compound	space group	case	theory	remark	result
[AlMe2(OiPr)]2 adsorbed on α-cristobalite SiO2(101) with 4.9 single silanols per nm²	-	coverage 0.61 per nm², intact	RPBE-D3//r2SCAN+rVV10	the same calculation in r2SCAN+rVV10 missed its lab check	adsorption energy, defined as E(adsorbate/surface) − E(surface) − E(free adsorbate) -0.85 eV
NbCl$_{4}$⁻ + SiH$_{3}$ channel of dissociative attachment to Nb(SiH$_{3}$)Cl$_{4}$ in the gas phase	-	-	ωB97M-V//ωB97X-D3(BJ)	not checked against measurements	thermodynamic threshold energy at 0 K -1.33 eV
the second transition state in the aqueous cleavage of the Si-Ge bond of SiH2F-GeH3 (a cluster model of SiGe) by OH⁻	-	3 further explicit waters, etchant at 1 mol/L, associative path; at this point: Si-Ge breaks	B3LYP-D4/C-PCM	-	Si(central)–Ge(leaving) bond length 3.151 angstrom; magnitude of the imaginary wavenumber 68 1/cm
wurtzite AlN with Ca on 8.33% of the cation sites and O on 8.33% of the anion sites	-	stress-free, one quasi-random Al44Ca4N44O4 cell	r2SCAN+rVV10	this method missed its lab check	square of the thickness-mode electromechanical coupling factor k$_{t}$ 9.1 %
α-Al$_{2}$O$_{3}$	-	substitutional silver on the aluminum site, charge -2, Ag relaxed off the site	r2SCAN + T-matrix	not checked against measurements; the defect's scattering is probably a little low; a weak resonance can come from the cell's size	phonon-scattering resonance frequency f$_{res}$ 2.7 THz
Ag at the Σ13 (320)[001] symmetric tilt grain boundary in fcc Cu	-	substituting for Cu, 4.34 solute atoms per nm²	r2SCAN + Landauer transport	this method missed its lab check on pure metals' clean boundaries; may not be converged	ΔRA relative to the clean boundary 0.056 fΩ m²; area-specific resistance 0.173 fΩ m²; average probability of electron reflection 16.8 %; Landauer conductance per unit area 0.9690 ×10¹⁵ S/m²
In-Ga-O in the amorphous phase (In:Ga at. ratio 3:1)	-	Ga atom (bonded to 4 O; 3.00 Å from the defect) at an O vacancy (charge 0; the missing O was bonded to 2 In and 1 Ga; nearest metals Ga at 1.6 Å, In at 2.2 Å, In at 2.6 Å, Ga at 3.0 Å and In at 3.6 Å)	LAK on r2SCAN geometries	such values missed their lab check; a learned potential made the glass; the sign means little, as η is near 1	⁷¹Ga C_Q 11.0 MHz
CuAl2	I4/mcm	C migration by the interstitial mechanism	PBEsol on rescaled r2SCAN geometries	not checked against measurements	classical energy barrier to three-dimensional migration (no ZPE) 1.88 eV; activation energy for three-dimensional migration including r2SCAN zero-point energy 1.85 eV
wurtzite ZnO with Si on 2.08% of the cation sites and compensating vacancies on 2.08% of the cation sites	-	stress-free, one quasi-random Zn46SiO48 cell, single domain	DFT-r2SCAN	not checked against measurements	piezoelectric constant e$_{33}$ 1.23 C/m2; piezoelectric constant e$_{31}$ -0.63 C/m2; piezoelectric constant e$_{15}$ -0.49 C/m2; effective piezoelectric stress coefficient e$_{31}$,f of a clamped film -1.25 C/m2
B$_{4}$C	Cm, #8	interstitial arsenic atom, with the pure elements as reservoirs	rev-vdW-DF2 with HSE06 band edges	a lower state may be missing; not checked against measurements	defect formation energy at mid-gap 8.01 eV; ground-state defect charge for E$_{F}$ − E$_{V}$ = E$_{g}$/2 -1 e
gas-phase reaction ReF2 → ReF + F	-	-	CCSD(T)//PBE0-D3(BJ)	a ground state's spin is unsure	ΔH$_{diss}$(298 K) of the bond 540.5 kJ/mol
Cl replacing Ni at the coincidence interface between NiAl(110) and Ru(0001)	-	substituting on the most open Ni site, one solute atom per 0.93 nm², matched at 8:15 surface cells, rotated by 30°, Ru strained by -0.2% and -2.2%	DFT-r2SCAN	not checked against measurements; an idealized interface, with no sites tried inside the Ru	segregation energy relative to a substitutional site in bulk NiAl (negative = favorable segregation) -1.59 eV
pseudomorphic Os overlayer on Cu(100)	-	1 monolayer	r2SCAN+rVV10	-	electronic work function (EWF) 5.75 eV; minimum first-layer–substrate Cu distance 2.66 angstrom; first-layer Bader charge per atom -0.13 e; magnitude of the Hirshfeld spin moment per top-layer atom 0.00 μ_B; d-band center (ε$_{d}$) of the topmost layer relative to E$_{F}$ -1.89 eV
β-Si$_{3}$N$_{4}$	-	substitutional gold on the silicon site, charge -3, Au relaxed off the site, no free-carrier scattering, averaged over directions	r2SCAN + T-matrix and Boltzmann transport	this method missed its lab check on dopants that give free carriers; the defect's scattering is probably a little low; this method makes the pure crystal's conductivity far too high; a defect's relative effect may be much too large	defect concentration at which κ$_{latt}$(300 K) is 10% below its defect-free value 9.5e+17 per cm³; defect concentration at which κ$_{latt}$(300 K) is 50% below its defect-free value 1.5e+19 per cm³
monoclinic HfO$_{2}$	-	substitutional palladium on the hafnium site, net spin 1 μB at charge -3 and 0 μB at charge -4	DFT-HSE06	it has rearranged away from the named sites	ΔQ (-3/-4) 12.95 amu^½ Å; largest single-atom relaxation between charge states -3 and -4 1.11 angstrom
fluorite CaF$_{2}$	-	substitutional germanium on the calcium site	r2SCAN with HSE06 band edges	a charge may not be stable	zero-phonon line (ZPL) for hole capture at q = -1 7.99 eV; d$_{FC}$ (hole capture, initial charge state -1) 2.54 eV; average phonon energy ⟨ħω⟩ for hole trapping at a defect of charge -1 33 meV; lower bound on the electron–phonon coupling strength (Huang–Rhys S) for hole capture at defect charge -1 77.9; classical barrier for nonradiative hole capture in charge state -1 2.93 eV; emission linewidth at 300 K for hole capture by the -1 charge state 0.91 eV
TiN(111) with a complete O monolayer at the would-be N positions and 1/3 ML of H bound to O	-	surface Ti atom (bonded to 3 O, and to O of the adsorbate; 0.6 Å above the adsorbate-free surface's top heavy atom) beside reacted O3 (split into O (on Ti) and O2 (on Ti)), coverage 1.08 per nm²	r2SCAN+rVV10	an idealized termination; other products may be lower	min. Ti-O bond distance 1.79 angstrom; maximum Ti–O bond length 1.85 angstrom; titanium–oxygen bond distance to the adsorbate 1.83 angstrom
amorphous InGaZnO$_{4}$	-	In atom (bonded to 5 O and 1 H; to 6 O without the defect; 2.23 Å from the defect) at an O vacancy holding one H (charge +1; as H on metal; the missing O was bonded to 2 In, 1 Ga and 1 Zn; nearest metals Ga at 2.0 Å, In at 2.3 Å, Zn at 2.3 Å, In at 2.4 Å and Zn at 3.3 Å)	HSE06 on r2SCAN geometries	such values missed their lab check, which had only other elements; a learned potential made the glass	quadrupole coupling constant C_Q of ¹¹⁵In 159 MHz
diamond cubic Si	-	scandium at a substitutional site, charge +1, Sc relaxed off the site	HSE06 (partly with r2SCAN force constants) + T-matrix	not checked against measurements; rough, as its electronic state depends on the k-points; rough, as it relaxed to another structure than r2SCAN's; that move may be an artifact of one k-point; rough, as its distortion may be an artifact of one k-point	phonon-scattering resonance frequency f$_{res}$ 2.0 THz
clean W(110) surface	-	C atom (in C2H6N; bonded to 3 H and N; one of 2 alike) of the adsorbed product of the step SiMe3(NMe2) → SiMe3* + NMe2*, coverage 0.88 per nm²	RPBE ΔSCF on r2SCAN+rVV10 geometries	its lab check passed, but had no case like this; the product may have lower forms	binding energy of the C 1s photoemission line (zero at the Fermi level, calibrated using one measured line) 285.29 eV
F-43m SiGe with [N_Ge] = 1.5×10²¹ cm⁻³ (6.25% of Ge sites)	-	ordered alloy, periodic array of neutral dopants, at the undoped r2SCAN lattice, site symmetry 3m, no spin-orbit coupling	DFT-r2SCAN	not checked against measurements; another form is close in energy, and other methods may prefer it	N contribution to the conduction band minimum 5.5 %; conduction band edge spin splitting (minority minus majority) -0.236 eV
adsorbed atomic F on clean monoclinic ZrO$_{2}$(001)	-	coverage 0.93 per nm²	rev-vdW-DF2//r2SCAN+rVV10	not checked against measurements; the surface is metastable, as it has a lower form; a bond of the surface opens	adsorption energy, defined as E(adsorbate/surface) − E(surface) − E(free adsorbate) -3.63 eV; adsorption energy relative to ½ F$_{2}$ -2.45 eV
reaction Rh(C2H4)2(Cp)* → Rh(C2H4)(Cp)* + C2H4* on Al/Rh-terminated RhAl(110)	-	-	RPBE//rev-vdW-DF2	only an estimate, as no saddle converged	transition-state level on the energy profile, with the gas-phase reactant as zero 1.64 eV
adsorbed SiCl$_{4}$ on Si-terminated TaSi$_{2}$(10-12)	-	-	detailed balance with unit sticking on rev-vdW-DF2	this method missed its lab check on binding energies	log10(k$_{des}$/s⁻¹) at 200 °C 11.9; log10(k$_{des}$/s⁻¹) at 300 °C 12.5; log10(k$_{des}$/s⁻¹) at 400 °C 12.8
tetragonal BaTiO$_{3}$(001) film (space group P4mm) between two short-circuited RuO$_{2}$-terminated SrRuO$_{3}$(001) electrodes	-	17 cation planes thick, ending in BaO, cubic perovskite SrRuO3 strained to fit the film, abrupt single-domain model, with Ca in place of all the outermost cations at its top interface, polarized toward the top interface	TASK on r2SCAN+rVV10 geometries	not checked against measurements; sensitive to spin; sensitive to spin in the reference capacitor	change in electron barrier height at the top interface relative to the stoichiometric interface 0.05 eV
intrinsic stacking fault on (111) in a random diamond-cubic Si0.917Sn0.083 alloy	-	without segregation	DFT-r2SCAN	this method missed its lab check	stacking fault energy (SFE) 48.2 mJ/m²
gas-phase reaction WOCl4(PMe3) → WOCl4 + PMe3	-	-	a collision-limit estimate on ωB97M-V//PBE0-D3(BJ)	not checked against measurements	log10 of an upper bound on the high-pressure rate constant in s⁻¹ at 200 °C 7.3; log10 of an upper bound on the high-pressure rate constant in s⁻¹ at 300 °C 9.2; log10 of an upper bound on the high-pressure rate constant in s⁻¹ at 400 °C 10.6
transition state of the gas-phase protolysis RhCp(CO)2 + CH3OH → Rh(CH3O)(CO)2 + CpH	-	singlet path	ωB97X-D3(BJ)	-	magnitude of the imaginary wavenumber 706 1/cm; Hirshfeld fragment charge (first reactant) 0.13 e
amorphous In-Ga-Zn oxide (In:Ga:Zn = 1:2:1)	-	Ga atom (bonded to 5 O; 2.51 Å from the defect) at interstitial H (charge -1; as a hydroxyl; nearest metals Ga at 2.5 Å, Ga at 2.6 Å, Zn at 2.6 Å, In at 2.8 Å and Ga at 2.8 Å)	DFT-r2SCAN	such values missed their lab check; a learned potential made the glass; it may ionize in a larger cell; metals trap two of the electrons, and in HSE06 such forms are almost never as stable as charge +1	⁷¹Ga C_Q 19.0 MHz; electric field gradient asymmetry parameter 0.11
O atom migration along the coincidence-matched Rh(111)/TiN(111) heterointerface with Ti-terminated TiN	-	matched at 16:13 surface cells, rotated by 13.9°, TiN strained by -0.4% and -0.4%	RPBE	the same calculation in r2SCAN missed its lab check; an idealized interface	oxygen interstitial migration energy in the [-101] direction 1.20 eV; oxygen interstitial migration energy in the [1-21] direction 1.20 eV
amorphous Ga$_{2}$O$_{3}$	-	O atom (bonded to 3 Ga at 1.86 to 1.93 Å), defect-free, quenched sample 2	HSE06 on r2SCAN geometries	such values missed their lab check; a learned potential made the glass	¹⁷O C_Q 6.09 MHz
dissociation of adsorbed CpH into adsorbed Cp and H on Al/Co-terminated CoAl(110)	-	-	harmonic transition-state theory on RPBE//rev-vdW-DF2	-	log10(k$_{f}$/s⁻¹) at 200 °C 6.5; log10(k$_{f}$/s⁻¹) at 300 °C 7.8; log10(k$_{f}$/s⁻¹) at 400 °C 8.7; log10 of the reverse rate coefficient in s⁻¹ per surface site at 300 °C, for unit coverages of the reacting species 6.1; base-10 logarithm of the reactive sticking coefficient at 300 °C -4.7